Simulation summary

compound	case	method	remark	result
bond scission of adsorbed CHC(O)CHC(O)O that gives CC(O)CHC(O)O* and H* on rhodium (100)	-	harmonic transition-state theory on r2SCAN+rVV10//rev-vdW-DF2	the same calculation in rev-vdW-DF2 missed its lab check on barriers	log₁₀ of the forward rate constant k_f (s⁻¹) at 200 °C 7.9; log₁₀ of the forward rate constant k_f (s⁻¹) at 300 °C 8.9; log₁₀ of the forward rate constant k_f (s⁻¹) at 400 °C 9.6; log10 k_b (s⁻¹ per site, unit coverages) at 300 °C 6.6
reaction Ir(EtCp)(chd)* → Ir(chd)* + (EtCp)* on Ir(211) precovered with 1.6 (EtCp) per nm²	1.82 nm² cell, chd: 1,3-cyclohexadiene	harmonic transition-state theory on rev-vdW-DF2	this method missed its lab check on clean surfaces' barriers; an adsorbate's ring lies on the surface, and has nearly left its metal; the barrier may be far too high, as the path may not begin at the reactant's lowest pose; may be too fast, as any rise to the separated fragments isn't counted	log₁₀ of the forward rate constant k_f (s⁻¹) at 200 °C 3.9; log₁₀ of the forward rate constant k_f (s⁻¹) at 300 °C 5.6; log₁₀ of the forward rate constant k_f (s⁻¹) at 400 °C 6.8
reaction Mo((CH3)3CN)2(N(CH3)2)2* + H* → Mo((CH3)3CN)2(N(CH3)2)* + HN(CH3)2* on Mo(321) precovered with 7.8 H per nm²	slab cell with a surface area of 1.67 nm²	harmonic transition-state theory on RPBE//rev-vdW-DF2	the barrier may be too low, as DFT didn't follow the whole path; DFT didn't follow the whole path; may be too fast, as any rise to the separated fragments isn't counted	common logarithm of the rate constant of the forward reaction in s⁻¹ per site, at 200 °C and unit coverages 3.1; common logarithm of the rate constant of the forward reaction in s⁻¹ per site, at 300 °C and unit coverages 4.9; common logarithm of the rate constant of the forward reaction in s⁻¹ per site, at 400 °C and unit coverages 6.2
reaction Al(N(CH3)2)2(iPr-amd)* → Al(N(CH3)2)2* + iPr-amd* on Al-terminated NiAl(100)	iPr-amd: N,N'-diisopropylacetamidinate	harmonic transition-state theory on optB88-vdW//rev-vdW-DF2	the same calculation in rev-vdW-DF2 missed its lab check on barriers	log₁₀ of the forward rate constant k_f (s⁻¹) at 200 °C 5.4; log₁₀ of the forward rate constant k_f (s⁻¹) at 300 °C 6.8; log₁₀ of the forward rate constant k_f (s⁻¹) at 400 °C 7.8; log10 k_b (s⁻¹ per site, unit coverages) at 300 °C -2.2; log10 of the reactive sticking coefficient at 300 °C 0.0